DFT results

At the LAK on r2SCAN geometries level, an In atom (bonded to 6 O; 2.46 Å from the defect) at interstitial H (charge +1; as a hydroxyl; nearest metals Ga at 2.3 Å, In at 2.5 Å, Ga at 2.5 Å, Zn at 2.6 Å and Ga at 2.7 Å) in amorphous InGaZnO4 (cooled at 270 K/ps) (remark: such values missed their lab check, which had only other elements; a learned potential made the glass) shows a C_Q(¹¹⁵In) of -71 MHz. According to LAK on r2SCAN geometries, an In atom (bonded to 6 O at 2.15 to 2.27 Å) in amorphous InGaZnO_x (In/Ga/Zn molar ratio 10/1/1) (defect-free, quenched sample 1) (remark: such values missed their lab check, which had only other elements; a learned potential made the glass) has a C_Q(¹¹⁵In) of 99 MHz.